Computed values

| formula | space group | theory | result |
|---|---|---|---|
| Tl2AgCeCl6 | P21/c | r²SCAN+U | magnetic moment at the Ce site 0.99 μ_B |
| CaRhBi2 | P4/nmm | r²SCAN+rVV10 | magnetic moment at the Rh site 0.33 μ_B |
| LiNiAcF6 | P312 | r²SCAN+U | magnetic moment at the Ni site 1.75 μ_B |
| WCrMnAl | F-43m | r2SCAN | magnetic moment at the W site -0.55 μ_B; magnetic moment at the Cr site 1.49 μ_B; magnetic moment at the Mn site 1.20 μ_B |
| Tl2Cu3RuF12 | C2/m | r²SCAN+U | magnetic moment at the Ru site 1.19 μ_B |
| Fe4Rh2Pd2Pt | C2/m | r2SCAN | magnetic moment at the Rh site 0.87 μ_B; magnetic moment at the Pd site 0.35 μ_B; magnetic moment at the Pt site 0.42 μ_B |
| ZrFeGa | Imma | r2SCAN | magnetic moment at the Zr site -0.53 μ_B; magnetic moment at the Fe site 2.46 μ_B; magnetic moment at the Ga site -0.03 μ_B |
| CrRh2O6 | P42/mnm | r2SCAN | magnetic moment at the Cr site 1.76 μ_B; magnetic moment at the Rh site -0.41 μ_B |
| Na2U2HfS6 | C2/m | r2SCAN | magnetic moment at the U site 2.46 μ_B; magnetic moment at the Hf site 0.14 μ_B |
| HgPuO4 | P2_1/c | r2SCAN | magnetic moment at the Pu site 1.84 μ_B |
| Co2NiRh3 | Cmmm | r2SCAN | magnetic moment at the Ni site 0.95 μ_B |
| KAmNb6Cl18 | R3 | r²SCAN+rVV10 | magnetic moment at the Am site 6.01 μ_B |